First-principles data

PBEsol predicts that tetragonal Ga<sub>2</sub>AgKS<sub>4</sub> [I-42m] has a mean electron effective mass of 0.19 electron masses.
rVV10 gives rhombohedral ordered Hf<sub>0.75</sub>Zr<sub>0.25</sub>Cl<sub>2</sub> [R3m] a mean electron effective mass of 0.65 electron masses.
LDA gives orthorhombic Cd<sub>2</sub>PbSe<sub>3</sub> [Imm2] a mean electron effective mass of 0.34 electron masses.
HSE12s predicts that tetragonal GaAg<sub>2</sub>BiS<sub>4</sub> [I-4] has a mean electron effective mass of 0.71 electron masses.
WC predicts that LiK2BiF6 [R-3] has a mean electron effective mass of 1.72 electron masses.
r2SCAN gives tetragonal CdZn<sub>2</sub>BeS<sub>4</sub> [P-42m] a mean electron effective mass of 0.23 electron masses.
r2SCAN+D3(BJ) gives triclinic ordered SiMo<sub>0.5</sub>W<sub>0.5</sub>O<sub>5</sub> [P-1] (remark: doubtful) a mean electron effective mass of 1.14 electron masses.
HSE06 gives tetragonal ordered CuSn<sub>0.5</sub>Si<sub>0.5</sub>S<sub>2</sub> [I-42m] a mean electron effective mass of 0.57 electron masses.